Simulation summary

An O atom (of a hydroxyl; neighbours Zn at 1.95 Å (which has 3 O), Zn at 1.98 Å (4 O), Zn at 2.26 Å (5 O); H at 0.975 Å; 0.98 Å from the defect) at an O vacancy holding two H (charge +2; as one H on metal and a hydroxyl; the missing O was bonded to 2 Ga and 1 Zn; nearest metals Ga at 1.7 Å, Ga at 2.1 Å, Zn at 2.2 Å, Zn at 3.3 Å and Zn at 3.5 Å) in amorphous Ga-Zn-O with Ga:Zn = 1:1 was studied in HSE06 ΔSCF on r²SCAN geometries (remark: a learned potential made the glass; without the cell's charged background, about 0.2 eV higher per unit of positive charge), where its XPS chemical shift ΔE<sub>b</sub> of the O 1s level relative to its mean in the defect-free film equals 1.28 eV.
BHCl<sub>2</sub> on Ni(111) was studied in rev-vdW-DF2 (remark: this method missed its lab check on binding energies), where its free energy of adsorption with harmonic vibrational contributions at 200 °C and 10 Pa equals -0.26 eV, its free energy of adsorption with harmonic vibrational contributions at 300 °C and 10 Pa equals -0.01 eV and its free energy of adsorption with harmonic vibrational contributions at 400 °C and 10 Pa equals 0.25 eV.
Within HSE06 ΔSCF on r²SCAN geometries, the O atom (of those within 4 Å) whose 1s level changes most at an O vacancy holding one H (charge -1; with two electrons trapped on metals) in amorphous indium gallium zinc oxide with an atomic ratio of In:Ga:Zn = 1:4:1 (remark: not checked against measurements; a learned potential made the glass; without the cell's charged background, about 0.2 eV higher per unit of positive charge; some sites may ionize in a larger cell; some sites include a lasting rearrangement of the glass; most sites are probably less stable than at charge +1) is found to have a ΔE<sub>B</sub>(O 1s) relative to the O average in the defect-free film (mean of 6 sites) of -0.36 eV, a XPS binding-energy shift of O 1s from the oxygen average in the defect-free film (lowest value among 6 sites) of -0.76 eV and a shift in O 1s core-electron binding energy (ΔCEBE) from the O average of the film without defects, maximum of 6 sites of 0.26 eV.
Within transition-state theory on HSE06-D3(BJ)//r²SCAN+rVV10 with a ωB97M-V cluster correction, the etch step Cl2(g) → Cl (on the site's neighbour Si) + Cl (on the site's own Si), with the surface's Si-Si (the named bond) parted (the first reaction of Cl2 near the Si-Si dimer bond of (*O)(*Si)(*SiCl)SiCl; O inserted in one of its back bonds) on Si(100)(2×1) with two Cl atoms per dimer (one on each Si) (A<sub>cell</sub> = 1.18 nm²) (remark: r2SCAN+rVV10 missed its lab check on barriers; another bond may react more easily) is found to have a log10 of the rate of passage through the TS in s⁻¹ per free site from the gas-phase reactant at 1 Torr and 25 °C of -12.3, a log10 of the rate of passage through the TS in s⁻¹ per free site from the gas-phase reactant at 1 Torr and 250 °C of -5.9, a log10 of the rate of passage through the TS in s⁻¹ per free site from the gas-phase reactant at 1 Torr and 600 °C of -2.4, a common logarithm of the rate coefficient in s⁻¹ for crossing the barrier from the adsorbed state at 25 °C of -5.2 and a common logarithm of the rate coefficient in s⁻¹ for crossing the barrier from the adsorbed state at 250 °C of 2.1.
Within HISS + transition-state theory with r²SCAN prefactors, an O vacancy holding two H in amorphous In-Ga-Zn oxide (In:Ga:Zn = 5:1:3) (mean over sites) (remark: a learned potential made the glass; not checked against measurements; a larger cell would probably lower r2SCAN's barrier at most sites) is found to have a log10 rate constant (s⁻¹) for the lowest-barrier formation of H<sub>2</sub> from two metal-bound H, q = 0, T = 100 °C of -4.6, a log10 rate constant (s⁻¹) for the lowest-barrier formation of H<sub>2</sub> from two metal-bound H, q = 0, T = 250 °C of 0.6 and a log10 rate constant (s⁻¹) for the lowest-barrier formation of H<sub>2</sub> from two metal-bound H, q = 0, T = 400 °C of 3.4.
Within HSE06-D3(BJ)//r²SCAN+rVV10, the ligand transfer F* + Al(CH3)3 → CH3* + AlF(CH3)2, which hands CH3 to a top Sr atom (originally bonded to 7 F) on SrF<sub>2</sub> (111) surface (1.29 nm² slab cell) (remark: not checked against measurements; the ligand ends on another atom) is found to have a reaction energy from the separated reactants to the separated products of 1.02 eV.
tetragonal (P42/nmc) HfO<sub>2</sub> co-doped with 9.38 at.% Sc and 9.38 at.% P (cation basis) (unstressed, disorder represented by a single Hf<sub>26</sub>Sc<sub>3</sub>P<sub>3</sub>O<sub>64</sub> quasirandom cell) was studied in HSE (remark: not checked against measurements; the tetragonal cell is distorted, and is tetragonal only on average), where its shortest pseudocubic lattice parameter equals 5.014 angstrom, its intermediate pseudocubic lattice parameter equals 5.118 angstrom and its long-axis lattice parameter of the pseudocubic cell equals 5.179 angstrom.
Within r²SCAN, the substitutional In-Rh pair (both on Cu sites) in Cu in Fm-3m, cubic (2.63 Å pair in a 108-site cell, parent sites 2.53 Å apart, 4 host atoms common to both first shells) is found to have an excess relaxation volume of the pair over the two separated defects combined of 0.2 Å^3, a maximum host-atom displacement of 0.10 angstrom, a Bader charge on In of 0.48 e, a shortest indium-copper distance of 2.58 angstrom, an offset Δr(In) from the lattice site of 0.03 angstrom and a Bader charge on Rh of -0.48 e.
Within B2GP-PLYP-D3(BJ)//ωB97X-D3(BJ), the reaction MgCl(SH)(g) + e⁻ → Mg(SH)⁻(g) + Cl(g) (remark: not checked against measurements) is found to have a reaction threshold energy from thermochemistry at 0 K of 3.35 eV.
Within r²SCAN, an In atom (bonded to 6 O; 2.73 Å from the defect) at interstitial H (charge -1; as a hydroxyl; nearest metals Zn at 2.4 Å, Zn at 2.5 Å, In at 2.6 Å, In at 2.6 Å and In at 2.7 Å) in amorphous indium gallium zinc oxide with an atomic ratio of In:Ga:Zn = 2:1:3 (remark: such values missed their lab check, which had only other elements; a learned potential made the glass; metals trap two of the electrons, and in HSE06 such forms are almost never as stable as charge +1; includes a lasting rearrangement of the glass) is found to have a C_Q (e²qQ/h) of ¹¹⁵In of 191 MHz and an asymmetry parameter of the nuclear quadrupole interaction of 0.44.
a substitutional nitrogen impurity (N_O) in an amorphous oxide of In and Ga in the atomic ratio 1:1 (on a fourfold O site with Ga (1.82, 2.01 Å) and In (2.16, 2.20 Å) neighbors in the pristine host, Fermi energy at the conduction band edge, with respect to ½N<sub>2</sub> and ½O<sub>2</sub>) was studied in HSE06 (relaxed in HSE06) (remark: a learned potential made the glass; not checked against measurements, and a related check on crystals missed; one site in one model), where its formation energy at charge +1 equals 4.39 eV and its formation energy at charge 0 equals 4.78 eV.
Si on Ga's site in zinc-blende GaP in F-43m (charge +1, no free-carrier scattering, 1e20 defects/cm³, 300 K, relaxation-time approximation) was studied in HSE06 (partly with r²SCAN force constants) + T-matrix and Boltzmann transport (remark: the same calculation in r2SCAN missed its lab check on dopants that give free carriers; the defect's scattering is probably a little low), where its frequency below which phonons carry 50% of the heat equals 1.9 THz and its MFP below which phonons contribute 50% of the lattice thermal conductivity equals 770 nm.
RP-phase Ba<sub>2</sub>HfO<sub>4</sub> (monodomain I4/mmm phase under (001) epitaxial strain of +2%, referred to ideal Ruddlesden-Popper axes a ≤ b, fixed-strain response at 0 K) was studied in r²SCAN+rVV10 with its own Born charges and ε∞ (remark: not checked against measurements; functionals give different space groups), where its zero-frequency relative permittivity along a equals 49.9, its zero-frequency dielectric constant for E ∥ b equals 49.9 and its zero-frequency relative permittivity for E ∥ c equals 16.3.
Benzotriazole adsorbed on methylated amorphous SiO2 (a model of SiOCH), with 2.8 Si-CH3 and 1.4 OH per nm² (1.45 nm² cell) was studied in r²SCAN+rVV10 (remark: not checked against measurements; one patch of a glass that a learned potential made; the slab may have a lower form), where its adsorption energy of the intact molecule, negative when bound equals -0.94 eV.
Al randomly substituted for Hf in AlHf in Cmcm, orthorhombic (12% of Hf sites, equivalent to 6.2 per 100 total lattice sites) was studied in GGA-PBEsol, where its N(E<sub>F</sub>) equals 0.55 states/(eV atom).
Within HISS, a Si vacancy near the interface of nitrided SiO2 on 4H-SiC(11-20) (interface 1, 2.2 Å inside the 4H-SiC) (remark: one site in one model; a metastable level in HSE06; the defect moves or rebonds away from this site; includes a wider rearrangement of the stack; a broken-symmetry spin state; the same calculation in HSE06 missed its lab check) is found to have a (0/-1) charge transition level above the VBM of 4H-SiC of 2.56 eV.